Calculated properties

a (10-11) grain boundary in Ru with O in hole 1 and O in hole 2 / r²SCAN (our DFT code, on a learned potential's structure, mesh ang: 32) / grain boundary segregation energy per defect -1.87 eV / interfacial energy of the grain boundary -3.94 J/m2
B for Si in plane 2 (site 4, with 1 Ti and 4 Si as neighbours) at a contact of amorphous Ti0.50Si0.50 on Si, sample 7 / HSE06 (our DFT code, unrelaxed) / dopant segregation energy referenced to the bulk -0.46 eV / change in electron barrier height (ΔΦ$_B$,n) 0.298 eV
P moving along the O-Si⁴⁺-O linkage at the (111) Si/SiO$_2$ boundary strained by +3.7% (structure E, system charge +1, around site 34, 155° and 145° Si-O-Si bridges) / r²SCAN (VASP, on a learned potential's structure, mesh: 2) / energy of formation relative to the atom in the silicon crystal and an identically charged host 2.35 eV
Sn-for-Ge substitution at site 3 in plane 1 of the a-Ti$_{0.33}$(Si,Ge)0.67-on-Si$_{0.5}$Ge$_{0.5}$ contact (coordination 1 Ti + 2 Ge + 1 Si, sample 2) / HSE06 + spin-orbit coupling / dopant segregation energy referenced to the bulk -0.4 eV / change in electron barrier height (ΔΦ$_B$,n) -0.028 eV
oxygen adsorbed on Pd(111) strained by +2.9% / r²SCAN (VASP, four layers) / adsorption energy ΔE_O at θ = 1/4 ML -1.72 eV / perpendicular stretch frequency ν$_⊥$ of O adatoms at 1/4 ML 421 cm^-1
sample 2 of the contact of amorphous Mo$_{0.33}$Si$_{0.67}$ on silicon with Si replaced by Sn at plane 2, site 1 (4 Si neighbours) / r²SCAN / V$_{doped}$ − V$_{undoped}$ 8.11 Å³ / energy left over after taking out the dopant atom 0.00059 eV / absolute residual volume change after dopant removal 0.046 Å³
atom of antimony inserted among 4 Ti, 3 Ge and 3 Si neighbours in a void of the amorphous Ti$_{0.50}$(Si,Ge)0.50 contact film on Si$_{0.5}$Ge$_{0.5}$ (sample no. 17, site no. 3) / HSE06 + spin-orbit coupling / dopant segregation energy referenced to the bulk -1.88 eV / change in electron barrier height (ΔΦ$_B$,n) -0.014 eV
a Σ3(111) grain boundary in Ir with N in hole 2 / r²SCAN / grain boundary segregation energy per defect -1.43 eV / grain boundary excess volume 1.11 angstrom
O* on -3%-strained Ir_ML/Rh/Ir(111) / r²SCAN (VASP, free layers: 3, k points: 12, layers: 7) / adsorption energy ΔE_O at θ = 1/4 ML -1.56 eV
S in a void of the film (site 2, with 1 Ti and 4 Si as neighbours) at a contact of amorphous Ti0.50Si0.50 on Si, sample 1 / r²SCAN (VASP, relaxed, force limit: 0.02, k points: 4) / dopant segregation energy referenced to the bulk -2.50 eV / change in electron barrier height (ΔΦ$_B$,n) 0.024 eV / V$_{doped}$ − V$_{undoped}$ 10.5 Å³
a Σ9(114) grain boundary in Cu with O in hole 1 / r²SCAN (our DFT code, on a learned potential's structure, mesh ang: 32) / grain boundary segregation energy per defect -0.75 eV / interfacial energy of the grain boundary 0.27 J/m2
O diffusion via O-Si⁴⁺-O around site 60 in model D of amorphous SiO$_2$ (Si-O-Si bond angles of 127° and 130°) / PET-MAD (a learned potential) / diffusion barrier 2.10 eV
sample 17 of the contact of amorphous Ti$_{0.50}$Si$_{0.50}$ on silicon with Si replaced by P at plane 5, site 1 (4 Si neighbours) / HSE06 + spin-orbit coupling / dopant segregation energy referenced to the bulk -0.5 eV / change in electron barrier height (ΔΦ$_B$,n) -1.011 eV
B for Si in plane 1 (site 2, with 1 Ni and 3 Si as neighbours) at a contact of amorphous Ni0.50Si0.50 on Si, sample 3 / HSE06 + spin-orbit coupling / dopant segregation energy referenced to the bulk 0.15 eV / change in electron barrier height (ΔΦ$_B$,n) 0.165 eV
Σ13(510) CSL boundary in Mo with solute O placed interstitially at site no. 1 / LDA (VASP, on a learned potential's structure, mesh ang: 32) / grain boundary segregation energy per defect -2.14 eV / interfacial energy of the grain boundary 0.53 J/m2
O$_2$ on the (111) face of rhodium with 3/8 of a monolayer of O adatoms at sites neighboring the pair / BEEF-vdW (VASP) / O$_2$ dissociation barrier height 0.35 eV / reaction energy for dissociative O$_2$ adsorption -1.74 eV / electron work function prior to the arrival of O$_2$ 6.29 eV